{"formula": "(Ca, Zr) co-substituted perovskite SrTiO3 (2 Ca on Sr sites and 2 Zr on Ti sites per 8 formula units)", "case": "one quasi-random cell, stress-free", "xc": "r²SCAN+rVV10", "remark": "not checked against measurements; the perovskite cell's tilts and polarity may come from its cation order", "energy relative to 0.75 perovskite SrTiO3 + 0.25 perovskite CaZrO3 [meV per formula unit]": 116.6}